Q: What does r2SCAN+U give for Ca2CoAlO5 (Ima2)?
A: The modulus of the electron spin polarization P(EF) is 97 %.